Calculated properties

## InAl3Ga2N6 (Cm)
PBE+D3(BJ) results
calculated band gap: 2.0 eV

## (010) ordered AlAs₀.₂₅Sb₀.₇₅ surface (Cm), slab thickness = 8.6 Å
TPSS results
calculated band gap: 0.8 eV

## cubic TiBaO₃ (Pm-3m)
HSE06+D3(BJ) results
calculated band gap: 3.3 eV
experiment: band gap = 3.41 eV (thermal gap from high-temperature equilibrium conductivity (above 600 C), conductivity minimum vs PO2)

## (11-20) β-NaS surface, slab thickness = 4.5 Å
PBE results
calculated band gap: 1.8 eV